Computed values

At the HSE06 level, NaYCu2O4 (Cmmm) shows a calculated minimum direct energy gap of 3.06 eV.

Experimentally, GeO2 (rutile, P42/mnm) has a band gap of 4.68 eV. According to HSE06, GeO2 (P63mc) has a calculated minimum direct energy gap of 5.87 eV.

At the r²SCAN level, Cs3Au4Tl (Pmmn, no. 59) shows a ρ_calc of 7.68 g/cm3, an E_coh of 2.40 eV/atom and a DOS at E_F of 0.174 per eV per atom.

At the r²SCAN level, Cs2PtAu2(CN)6 (C2/m, no. 12) shows a net magnetic moment μ of 0.0 μB/atom.

At the r²SCAN level, Na11Pt2Au7 (Cm) shows a DOS at E_F of 0.25 per eV per atom.

At the HSE06 level, Cs2AuInF6 (Fm-3m) shows a calculated minimum direct energy gap of 2.49 eV.

At the r²SCAN level, LuZn3 (Pnma) shows a formation enthalpy of -0.4 eV/atom.

At the r²SCAN+rVV10 level, Cd5Mn3I16 (C2, no. 5) shows an average volume per atom of 40 Å³/atom.

According to r²SCAN, MgZr3Nb5 (I4mm) has a formation enthalpy of 0.0 eV/atom.

According to HSE06, Li2SnTeI2 (I4/mmm, no. 139) has a calculated minimum direct energy gap of 0.52 eV.

At the PBE level, Rh2CoSn (I4/mmm, no. 139) shows a calculated bandgap of 0.0 eV.

According to r²SCAN, LaGdPt (Pnma, no. 62) has a shear modulus of 16 GPa and an elastic modulus of 43 GPa.

At the r²SCAN+rVV10 level, beta-ZrNCl shows a compression modulus of 55 GPa.

According to r²SCAN, Si (P6_122, no. 178) has a net magnetic moment μ of 0.0 μB/atom.

At the PBE0 level, zircon-type PuSiO4 shows a DFT-PBE0 energy gap E_g of 3.88 eV.

According to r²SCAN+rVV10, Hg3Mn2Te2Cl6 (P-3m1) has a formation enthalpy of -1.1 eV/atom.